First-principles data

Task: estimate the rev-vdW-DF2 result for Al(C<sub>2</sub>H<sub>5</sub>)<sub>2</sub>Cl* → Al(C<sub>2</sub>H<sub>5</sub>)Cl* + C<sub>2</sub>H<sub>5</sub>* on Al-terminated NiAl(100).
Answer: Al-C distance in the transition state (breaking bond) 2.41 Å, magnitude of the transition state's imaginary frequency (rigid slab) 105 cm-1, net Bader charge on the adsorbate in the transition state -1.16 e and zero-point correction to the forward barrier -0.02 eV